First-principles data

compound & case & functional & remark & result \\
\hline
(0001) face of ruthenium with 25% of its hcp hollows filled by oxygen in a 2×2 superstructure & surface O atom (bonded to 3 Ru, and to Ga of the adsorbate; level with the adsorbate-free surface's top heavy atom) beside intact adsorbed GaEt3, 0.99 nm⁻² coverage & r²SCAN+rVV10 & at best metastable, as a reacted form is lower & d_O-Ru 2.04 Å; r(O_surf–Ga_ads) 2.06 Å \\
N adatom overlayer on Ni(111) & surface cell area 0.85 nm² & r²SCAN+rVV10//rev-vdW-DF2 & not checked against measurements; at best metastable in rev-vdW-DF2; lies above a mixture of thinner and denser layers in rev-vdW-DF2; its magnetic state may differ from rev-vdW-DF2's & average formation energy per adsorbate with respect to N2 gas, 16.5 adsorbates/nm² 1.02 eV \\
In2O3 with an amorphous structure & In atom (bonded to 5 O; 3.74 Å from the defect) at an O vacancy holding one H (charge +1; as H on metal; the missing O was bonded to 3 In; nearest metals In at 1.9 Å, In at 2.3 Å, In at 2.4 Å, In at 3.4 Å and In at 4.0 Å) & r2SCAN & such values missed their lab check, which had only other elements; a learned potential made the glass & indium-115 quadrupolar coupling C_Q -87 MHz; electric-field-gradient (EFG) asymmetry η 0.54 \\
gaseous Mo(iPrCp) & name: (isopropylcyclopentadienyl)molybdenum & PBE0-D3(BJ)//ωB97X-D3(BJ) & - & vertical ionization energy 5.92 eV \\